DFT results

[DFT-r2SCAN] ZrTi3As4 [P3m1]: K0 = 126 GPa